DFT results

an SnS-type monolayer of PbGeTe2 (Ge and Te above, Pb and Te below), relaxed from a polar start
functional: DFT (r2SCAN)
remark: not checked against measurements
valence band maximum with respect to the top-surface vacuum level: -4.941 eV
energy of the conduction band bottom with the top-side vacuum level set to zero: -3.670 eV